DFT results

We ran r²SCAN on AlC$_{4}$NSi$_{4}$ (Cmc2$_{1}$, #36) and found that its compression modulus is 224 GPa.
We ran r2SCAN+D4 on ClGaS (P3m1, #156) and found that its compression modulus is 28 GPa.